clean buckled-dimer Si(100)-p(2×2), reaction Ti(NMe2)4 → Ti(NMe2)3* + NMe2* (dissociative adsorption), 1.18 nm² surface cell; rev-vdW-DF2//r2SCAN+rVV10 (remark: r2SCAN+rVV10 missed its lab check on barriers; a lower path may exist; crowded by its periodic images); E$_{a}$ (relative to the adsorbed state) 0.20 eV; apparent barrier referenced to separated reactants -2.86 eV; reverse activation energy 0.53 eV